crystal & symmetry & case & measured & theory & remark & result \\
\hline
rock-salt ZrN & Fm-3m & - & - & r²SCAN & - & density of electronic states g(E) within roughly 0.4 eV on either side of the Fermi level 0.314 states/eV per atom \\
HfZrC2 & P4/mmm & - & - & r²SCAN & - & density of electronic states g(E) within roughly 0.4 eV on either side of the Fermi level 0.126 states/eV per atom \\
L12 AuCu$_{3}$ & - & - & C11 187 GPa (L1_2, single crystal, 298 K), C12 138.3 GPa (single crystal), C44 66.3 GPa (single crystal); AuCu3 (fcc, Fm-3m): Young's modulus 114.74 GPa (polycrystal) & PBEsol & - & density of electronic states g(E) within roughly 0.4 eV on either side of the Fermi level 0.275 states/eV per atom; G$_{Hill}$ 57.03 GPa; Hill Young's modulus E$_{H}$ 153.9 GPa; second-order elastic constant C$_{11}$ 215.5 GPa; second-order elastic constant C$_{12}$ 148.0 GPa; second-order elastic constant C$_{44}$ 81.00 GPa \\
bcc chromium metal & - & - & - & LAK & - & density of electronic states g(E) within roughly 0.4 eV on either side of the Fermi level 0.624 states/eV per atom \\
Ru$_{2}$AlSi & P4/mmm & - & - & PBEsol & - & density of electronic states g(E) within roughly 0.4 eV on either side of the Fermi level 0.391 states/eV per atom; G$_{Hill}$ 136.7 GPa; Hill Young's modulus E$_{H}$ 348.1 GPa; maximum zone-centre vibrational frequency of the computational cell 392.5 cm-1; Poisson's ratio (Voigt–Reuss–Hill average) 0.274; longitudinal sound velocity v$_{l}$ (polycrystalline) 7.193 km/s \\
Na & R-3m & - & - & PBEsol & - & density of electronic states g(E) within roughly 0.4 eV on either side of the Fermi level 0.473 states/eV per atom \\
Mg4AgAu3 & Im-3m & - & - & PBE & - & density of electronic states g(E) within roughly 0.4 eV on either side of the Fermi level 0.296 states/eV per atom; maximum zone-centre vibrational frequency of the computational cell 247.8 cm-1; mixing energy relative to MgAg and MgAu in the Pm$\bar{3}$m structure -4.456 meV per atom \\
Mg3In & P63/mmc & - & - & SCAN & - & density of electronic states g(E) within roughly 0.4 eV on either side of the Fermi level 0.401 states/eV per atom \\
Y2TlAg & Fm-3m & - & - & LAK & - & density of electronic states g(E) within roughly 0.4 eV on either side of the Fermi level 0.697 states/eV per atom \\
AgPt & P4/mmm & - & - & LAK & - & density of electronic states g(E) within roughly 0.4 eV on either side of the Fermi level 0.548 states/eV per atom \\
MgCd & Pmma & - & - & PBEsol & - & density of electronic states g(E) within roughly 0.4 eV on either side of the Fermi level 0.297 states/eV per atom; G$_{Hill}$ 22.15 GPa; Hill Young's modulus E$_{H}$ 58.10 GPa; Poisson's ratio (Voigt–Reuss–Hill average) 0.311; longitudinal sound velocity v$_{l}$ (polycrystalline) 3.819 km/s; transverse wave speed c$_{T}$ in a polycrystalline solid 1.998 km/s \\
vanadium & Im$\bar{3}$m & - & - & SCAN & - & density of electronic states g(E) within roughly 0.4 eV on either side of the Fermi level 1.546 states/eV per atom \\
Y$_{3}$Mg$_{2}$Tl & P$\bar{3}$m1 & - & - & LAK & - & density of electronic states g(E) within roughly 0.4 eV on either side of the Fermi level 0.683 states/eV per atom \\
TiSi2 & I4/mcm & - & - & PBEsol & - & density of electronic states g(E) within roughly 0.4 eV on either side of the Fermi level 0.897 states/eV per atom \\
lithium metal & Fm$\bar{3}$m & - & - & LDA & - & density of electronic states g(E) within roughly 0.4 eV on either side of the Fermi level 0.482 states/eV per atom \\
ZrScN$_{2}$ & P4/mmm & SL with (m, n) = (1, 1) & - & r²SCAN & - & density of electronic states g(E) within roughly 0.4 eV on either side of the Fermi level 0.213 states/eV per atom \\
NbW & Pm$\bar{3}$m & - & - & LAK & - & density of electronic states g(E) within roughly 0.4 eV on either side of the Fermi level 0.717 states/eV per atom; mixing energy relative to Nb and W in the Im$\bar{3}$m structure -7.164 meV per atom \\
AlB2-type TiB2 & P6/mmm & - & - & WC & - & density of electronic states g(E) within roughly 0.4 eV on either side of the Fermi level 0.141 states/eV per atom \\
InW & Pm$\bar{3}$m & - & - & PW91 & - & density of electronic states g(E) within roughly 0.4 eV on either side of the Fermi level 0.955 states/eV per atom; mixing energy relative to W and In in the Im$\bar{3}$m structure 946.0 meV per atom \\
AlIn & P4/mmm & - & - & LDA & - & density of electronic states g(E) within roughly 0.4 eV on either side of the Fermi level 0.429 states/eV per atom \\
YPbS$_{2}$ & P4/mmm & - & - & LDA & - & density of electronic states g(E) within roughly 0.4 eV on either side of the Fermi level 0.426 states/eV per atom; mixing energy relative to YS and PbS in the Fm$\bar{3}$m structure 145.2 meV per atom \\
elemental silver & - & - & - & PBEsol+SOC & - & density of electronic states g(E) within roughly 0.4 eV on either side of the Fermi level 0.293 states/eV per atom \\
VW$_{3}$ & Fm$\bar{3}$m & - & - & PBEsol & - & density of electronic states g(E) within roughly 0.4 eV on either side of the Fermi level 0.450 states/eV per atom; G$_{Hill}$ 128.1 GPa; Hill Young's modulus E$_{H}$ 335.9 GPa; maximum zone-centre vibrational frequency of the computational cell 286.8 cm-1; mixing energy relative to V and W in the Im$\bar{3}$m structure -87.56 meV per atom; Poisson's ratio (Voigt–Reuss–Hill average) 0.311 \\
Ta3NbC4 & Pm-3m & - & - & PBEsol & doubtful & density of electronic states g(E) within roughly 0.4 eV on either side of the Fermi level 0.317 states/eV per atom \\